Calculations on LiNbO3 (C2/c) with WC yield a formation energy from the elements of -2.65 eV atom⁻¹. Measurements on LiNbO3 (R3c) find a formation enthalpy of -1338 kJ/mol, or -2.774 eV/atom. With LDA, we obtain for trigonal CaZn2P2 (P-3m1) (+1% isotropic strain within the (0001) plane) a mh* (harmonic average over directions) of 0.224 mₑ, a strain energy Es of 2.078 meV per atom and an average of the two in-plane principal stresses (tension taken as positive) of 1.840 GPa. Calculations on 2H-GaP (uniaxial strain ∥ [0001]: -2.4%, transverse dimensions constant) with PBEsol (remark: doubtful) yield a static k value of 12.1. Measurements on unstrained GaP (cubic, F-43m) find a static permittivity of 11.1. With PBEsol, we obtain for LaMnO3 (Pnma) (-0.8% biaxial strain in the (001) plane) a magnetic moment of 0.76 μB/atom. Calculations on monoclinic Co4NiSi10 (C2/m) with optB88-vdW (remark: doubtful: it includes the strain energy of another functional's geometry) yield a formation energy from the elements of -0.34 eV atom⁻¹. Calculations on trigonal InGaAlN3 (P3m1) (biaxially strained by -2.25% in the (0001) plane, cell otherwise fixed) with HSE06@PBE yield a theoretical electronic band gap of 1.87 eV. With optB86b-vdW, we obtain for trigonal GaNbTe2 (P-3m1) a density of states within about 0.2 eV of the Fermi energy of 0.357 states/eV per atom and a ⟨vF⟩ of 3.595 10⁵ m/s. Calculations on Ta3VTe8 (P3m1) with PBE+D3(BJ) yield a crystallographic density Dx of 8.954 g/cm3, an avg. NN distance rNN of 2.760 Å, a lattice constant a of 3.627 Å, a c-axis length of 26.29 Å and an average Te-site bond length (3 nearest neighbors) of 2.761 Å. With PET-MAD-S 1.6 (machine-learned potential), we obtain for hexagonal InScO3 (P63/mmc) a lowest ω_opt(Γ) (< 0 if imaginary) of 71.55 cm⁻¹. Calculations on AgHgIn6 (P-6m2) with PBEsol yield a formation energy from the elements of 0.04 eV atom⁻¹. Calculations on orthorhombic PbSnSSe (Pmm2) with LDA (remark: doubtful) yield a formation energy from the elements of -0.49 eV atom⁻¹. Calculations on cubic ordered Ga0.25Al0.75N (P-43m) (external pressure of 16 GPa) with PBEsol yield a lattice constant a of 4.307 Å, a crystallographic density Dx of 4.295 g/cm3, an avg. NN distance rNN of 1.859 Å, a shortest Ga nearest-neighbour distance of 1.905 Å, a distance from gallium to the furthest atom in its first coordination sphere of 1.905 Å and a ΔV/V0 of -6.769 %.